DFT results

Crystal, Symmetry, Functional, Remark, Result, expt.
FeRuSb, F-43m, PBE, -, largest atomic moment 2.85 μB; magnetisation 0.64 T; size of the spin polarisation at Fermi level 90 %; lead of parallel spins over the best other order 88 meV per magnetic atom, -
NiZrMg, Fmmm, r²SCAN, the magnetic order is undecided, largest atomic moment 0.18 μB; magnetisation 0.08 T; size of the spin polarisation at Fermi level 12 %; lead of parallel spins over the best other order 1 meV per magnetic atom, -
FeVO3, R3c, r2SCAN+U, -, largest atomic moment 3.86 μB; magnetisation 0.00 T; lead of parallel spins over the best other order -165 meV per magnetic atom, "FeVO3 (phase not stated): saturation moment per atom 0.03 μB (4.2 K, at 11 kG, weak net moment, vibrating coil magnetometer)"
VF2, P-3m1, r2SCAN+rVV10, -, largest atomic moment 2.25 μB; magnetisation 0.00 T; lead of parallel spins over the best other order -16 meV per magnetic atom, -
Mn2Cs7F11, I4/mmm, r2SCAN+U, -, largest atomic moment 4.25 μB; magnetisation 0.00 T; lead of parallel spins over the best other order -20 meV per magnetic atom, -
Fe3Si2, Pnma, r²SCAN, -, largest atomic moment 2.36 μB; magnetisation 1.23 T; size of the spin polarisation at Fermi level 17 %; lead of parallel spins over the best other order 27 meV per magnetic atom, -
ScFe6Pt6, C2/m, r²SCAN, -, largest atomic moment 3.29 μB; magnetisation 1.28 T; size of the spin polarisation at Fermi level 25 %; lead of parallel spins over the best other order 49 meV per magnetic atom, -
NiU3O10, P-1, r2SCAN+U, -, largest atomic moment 1.69 μB; magnetisation 0.00 T; lead of parallel spins over the best other order -1 meV per magnetic atom, -
CoW, P4/mmm, r²SCAN, -, largest atomic moment 1.42 μB; magnetisation 0.00 T; size of the spin polarisation at Fermi level 0.0 %; lead of parallel spins over the best other order -141 meV per magnetic atom, -
OsV2O6, P21, r²SCAN, -, largest atomic moment 0.87 μB; magnetisation 0.00 T; size of the spin polarisation at Fermi level 0.0 %; lead of parallel spins over the best other order -15.4 meV per magnetic atom, -
Mn3Cu2F10, P-1, r2SCAN+U, -, largest atomic moment 4.18 μB; magnetisation 0.83 T, -
Co(ClO2)Cl2, Cmcm, r2SCAN+U, -, largest atomic moment 2.64 μB; magnetisation 0.00 T; lead of parallel spins over the best other order -20 meV per magnetic atom, -
Cs4EuSi2Te6, P-31m, PBE, -, largest atomic moment 6.87 μB; magnetisation 0.14 T; lead of parallel spins over the best other order 0.0 meV per magnetic atom, -
Fe2O2F, C2/c, r2SCAN+rVV10, -, largest atomic moment 3.47 μB; magnetisation 0.00 T; lead of parallel spins over the best other order -191 meV per magnetic atom, -
FeCoF4, I41md, r2SCAN+U, -, largest atomic moment 3.45 μB; magnetisation 0.00 T; lead of parallel spins over the best other order -17 meV per magnetic atom, -
CsAgCoF6, P41, r²SCAN, -, largest atomic moment 2.98 μB; magnetisation 0.00 T; lead of parallel spins over the best other order -32 meV per magnetic atom, -